Calculated properties

compound, symmetry, system, theory, refractive index at 589 nm (for photon energies below the direct gap), birefringence Δn at 589 nm for a photon energy below the direct gap
Al15Ti8IrO40, "P1, #1", "gap: HSE06, wavelength: 589, thickness: 500", "r2SCAN with independent particles and HSE06's gap, at 589 nm", 2.03, 0.149